* BiF4K (space group P4/mmm, tetragonal), ion: F, by: vacancy: the learned potential PET-MAD (on structures that it relaxed and DFT didn't) migration barrier for F by vacancies, by a learned potential 0.09 eV